Computed values

Crystal	Space group	Functional	Magnetic moment [μB/atom]
IrKTeO6	Imma	r²SCAN	0.00
CuAg2NaCl5	Cmc2_1	r2SCAN+U+rVV10	0.11
U2CrS6	P2_1/c	r²SCAN	0.67
Ti2CrTe6	P-3m1	r2SCAN+rVV10	0.28
Mn3Nb2Ti3	Immm	r²SCAN	0.00
Hg2PuF8	C2	r²SCAN	0.36
Co2RbCsCl6	C2/c	r2SCAN+U+rVV10	0.00
Am2In2Ba4O11	Amm2	r²SCAN	0.00